Relaxed structures from a DFT study of Ag at the Σ3 (112)[1-10] symmetric tilt grain boundary (coherent twin) in bcc W

They can include metastable forms and reference structures, such as a clean host or a free molecule. Learned potentials proposed many of the starting structures, and made any amorphous part.

A bicrystal and its third vector (W120), relaxed in r2SCAN:
120
Lattice="8.9633 0 0 4.4816 8.2333 0 0 0 26.0717" pbc="T T T"
W 4.482 0.485 0
W 8.963 0.485 0
W 4.482 3.229 0
W 8.963 3.229 0
W 4.482 5.974 0
W 8.963 5.974 0
W 2.241 2.292 1.372
W 6.722 2.292 1.372
W 6.722 5.037 1.372
W 11.204 5.037 1.372
W 6.722 7.781 1.372
W 11.204 7.781 1.372
W 4.482 1.382 2.633
W 8.963 1.382 2.633
W 4.482 4.127 2.633
W 8.963 4.127 2.633
W 4.482 6.871 2.633
W 8.963 6.871 2.633
W 2.241 0.451 3.933
W 6.722 0.451 3.933
W 2.241 3.195 3.933
W 6.722 3.195 3.933
W 6.722 5.94 3.933
W 11.204 5.94 3.933
W 4.482 2.283 5.22
W 8.963 2.283 5.22
W 4.482 5.028 5.22
W 8.963 5.028 5.22
W 4.482 7.772 5.22
W 8.963 7.772 5.22
W 2.241 1.372 6.518
W 6.722 1.372 6.518
W 2.241 4.117 6.518
W 6.722 4.117 6.518
W 6.722 6.861 6.518
W 11.204 6.861 6.518
W 4.482 0.461 7.816
W 8.963 0.461 7.816
W 4.482 3.206 7.816
W 8.963 3.206 7.816
W 4.482 5.95 7.816
W 8.963 5.95 7.816
W 2.241 2.293 9.103
W 6.722 2.293 9.103
W 6.722 5.038 9.103
W 11.204 5.038 9.103
W 6.722 7.782 9.103
W 11.204 7.782 9.103
W 4.482 1.362 10.402
W 8.963 1.362 10.402
W 4.482 4.106 10.402
W 8.963 4.106 10.402
W 4.482 6.851 10.402
W 8.963 6.851 10.402
W 2.241 0.452 11.664
W 6.722 0.452 11.664
W 2.241 3.197 11.664
W 6.722 3.197 11.664
W 6.722 5.941 11.664
W 11.204 5.941 11.664
W 4.482 2.259 13.036
W 8.963 2.259 13.036
W 4.482 5.004 13.036
W 8.963 5.004 13.036
W 4.482 7.748 13.036
W 8.963 7.748 13.036
W 2.241 0.452 14.408
W 6.722 0.452 14.408
W 2.241 3.197 14.408
W 6.722 3.197 14.408
W 6.722 5.941 14.408
W 11.204 5.941 14.408
W 4.482 1.362 15.669
W 8.963 1.362 15.669
W 4.482 4.106 15.669
W 8.963 4.106 15.669
W 4.482 6.851 15.669
W 8.963 6.851 15.669
W 2.241 2.293 16.968
W 6.722 2.293 16.968
W 6.722 5.038 16.968
W 11.204 5.038 16.968
W 6.722 7.782 16.968
W 11.204 7.782 16.968
W 4.482 0.461 18.256
W 8.963 0.461 18.256
W 4.482 3.206 18.256
W 8.963 3.206 18.256
W 4.482 5.95 18.256
W 8.963 5.95 18.256
W 2.241 1.372 19.554
W 6.722 1.372 19.554
W 2.241 4.117 19.554
W 6.722 4.117 19.554
W 6.722 6.861 19.554
W 11.204 6.861 19.554
W 4.482 2.283 20.852
W 8.963 2.283 20.852
W 4.482 5.028 20.852
W 8.963 5.028 20.852
W 4.482 7.772 20.852
W 8.963 7.772 20.852
W 2.241 0.451 22.139
W 6.722 0.451 22.139
W 2.241 3.195 22.139
W 6.722 3.195 22.139
W 6.722 5.94 22.139
W 11.204 5.94 22.139
W 4.482 1.382 23.438
W 8.963 1.382 23.438
W 4.482 4.127 23.438
W 8.963 4.127 23.438
W 4.482 6.871 23.438
W 8.963 6.871 23.438
W 2.241 2.292 24.7
W 6.722 2.292 24.7
W 6.722 5.037 24.7
W 11.204 5.037 24.7
W 6.722 7.781 24.7
W 11.204 7.781 24.7

A bicrystal and its third vector (W60), relaxed in r2SCAN:
60
Lattice="4.4816 2.7444 0 -4.4816 5.4888 0 0 0 26.0557" pbc="T T T"
W -0.002 0.479 0
W -0.002 3.224 0
W -0.002 5.968 0
W 2.239 2.29 1.371
W -2.242 5.034 1.371
W 2.239 5.034 1.371
W -0.001 1.381 2.633
W -0.001 4.126 2.633
W -0.001 6.87 2.633
W -2.242 3.194 3.93
W 2.24 3.194 3.93
W -2.242 5.939 3.93
W -0.001 2.283 5.217
W -0.001 5.027 5.217
W -0.001 7.772 5.217
W 2.241 1.372 6.514
W -2.241 4.117 6.514
W 2.241 4.117 6.514
W 0.001 0.461 7.811
W 0.001 3.206 7.811
W 0.001 5.95 7.811
W 2.242 2.294 9.098
W -2.24 5.039 9.098
W 2.242 5.039 9.098
W 0.001 1.363 10.395
W 0.001 4.107 10.395
W 0.001 6.852 10.395
W -2.239 3.199 11.656
W 2.242 3.199 11.656
W -2.239 5.944 11.656
W 0.002 2.265 13.028
W 0.002 5.01 13.028
W 0.002 7.754 13.028
W -2.239 3.199 14.399
W 2.242 3.199 14.399
W -2.239 5.944 14.399
W 0.001 1.363 15.661
W 0.001 4.107 15.661
W 0.001 6.852 15.661
W 2.242 2.294 16.958
W -2.24 5.039 16.958
W 2.242 5.039 16.958
W 0.001 0.461 18.245
W 0.001 3.206 18.245
W 0.001 5.95 18.245
W 2.241 1.372 19.542
W -2.241 4.117 19.542
W 2.241 4.117 19.542
W -0.001 2.283 20.839
W -0.001 5.027 20.839
W -0.001 7.772 20.839
W -2.242 3.194 22.126
W 2.24 3.194 22.126
W -2.242 5.939 22.126
W -0.001 1.381 23.423
W -0.001 4.126 23.423
W -0.001 6.87 23.423
W 2.239 2.29 24.684
W -2.242 5.034 24.684
W 2.239 5.034 24.684

A bicrystal and its third vector (W20), relaxed in r2SCAN:
{"group": "Pmma", "cell": {"a": 26.069, "b": 4.482, "c": 2.744}, "sites": [["W", "2d", 0, 0.5, 0.5], ["W", "2e", 0.25, 0, 0.1767], ["W", "4i", 0.0498, 0, 0.8321], ["W", "4i", 0.149, 0, 0.5035], ["W", "4j", 0.0992, 0.5, 0.164], ["W", "4j", 0.1974, 0.5, 0.8349]]}
